Calculated properties

crystal; functional; activation energy for H diffusion with 2% H vacancies from MD with a DFT-corrected potential [eV]; log₁₀ Dtr of H (or upper bound) at 600 K for a vacancy fraction of 2% on its sublattice (classical MD, DFT-corrected potential) [cm²/s]; log₁₀ σ_H (ionic, 600 K, 2% of H sites vacant, value or upper limit) [log₁₀ of S/cm]
β-LAH; PET-MAD corrected by rev-vdW-DF2, by classical dynamics; 0.23; -6.04; -0.80